DFT results

With LAK ΔSCF on r2SCAN geometries, we obtain for an In atom (neighbours O at 2.05, 2.15, 2.16 and 2.18 Å; H at 1.84 Å; nearest metal In at 3.21 Å; 1.84 Å from the defect) at interstitial H (charge -1; as H on metal; nearest metals In at 1.8 Å, In at 1.9 Å, Ga at 3.1 Å, Ga at 3.3 Å and In at 3.3 Å) in amorphous In-Ga-Zn oxide (In:Ga:Zn = 10:1:1) (remark: not checked against measurements; a learned potential made the glass; usually not the lowest form at this charge; includes a lasting rearrangement of the glass; without the cell's charged background, about 0.2 eV higher per unit of positive charge) an In 3d binding energy relative to the average for indium in the defect-free film of -0.19 eV.
Calculations on the reaction Al(C2H5)Cl* → Al(C2H5)* + Cl* on Al-terminated γ-TiAl(110) with rev-vdW-DF2 (remark: this method puts whole depositions too far uphill) yield an energy change of the surface reaction, each species adsorbed on its own of 0.15 eV.
With HSE06-D3(BJ)//r2SCAN+rVV10, we obtain for the reaction Ti(CH3)* + F* + Al(CH3)3(g) → Ti(CH3)2* + AlF(CH3)2(g) at a top Ti atom (originally bonded to 4 O and 2 F) on anatase TiO2(101) fluorinated to 10.3 F per nm² (1.16 nm² surface cell) (remark: not checked against measurements; a state may be metastable) a ligand-uptake reaction energy of 0.35 eV.
With ωB97M-V//r2SCAN+rVV10, we obtain for pyrrole adsorbed on α-quartz SiO2(0001) with 9.7 geminal silanols per nm² (molecularly adsorbed at 0.70 per nm²) (remark: the same calculation in r2SCAN+rVV10 missed its lab check) an energy of adsorption, negative when adsorption is favorable of -0.48 eV.